Calculated properties

Q: What does PET-OMAD-S (machine-learned potential) give for InGa2NAs2 (space group P3m1, No. 156)?
A: The bulk elastic modulus is 72 GPa.